First-principles data

DFT (r2SCAN) gives CsHf6Zr3N12 [P31m] a ΔHf of -1.7 eV per atom. DFT (r2SCAN) predicts that Sc5Ni2Sn [I4/mcm] has a ΔHf of -0.5 eV per atom. DFT (r2SCAN) gives Ta3Nb5GaGe7As8 [Pm] a ΔHf of -0.5 eV per atom. r2SCAN+rVV10 predicts that Ba2O(O2) [C2/m] has a ΔHf of -2.4 eV per atom. DFT (r2SCAN) gives Ti8C7 [P-1] a ΔHf of -1.0 eV per atom. DFT (r2SCAN) gives La3Bi5O12 [C2/m] a ΔHf of -2.2 eV per atom. r2SCAN+rVV10 predicts that WReON3H2 [Pm] has a ΔHf of -0.7 eV per atom. DFT (r2SCAN) predicts that In8Ga7MoF32 [P-1] has a ΔHf of -2.5 eV per atom. DFT (r2SCAN) gives LiMg7Sn3VO16 [P2] a ΔHf of -2.5 eV per atom. DFT (r2SCAN) gives Ag4(SO4)Te [P2_13] a ΔHf of -0.8 eV per atom. DFT (PBEsol) gives CaCdNb2O7 [Ima2] a ΔHf of -2.6 eV per atom. optB86b-vdW gives ordered Cs0.5Li0.5Al2SbTe2 [Imm2] a ΔHf of -0.6 eV per atom.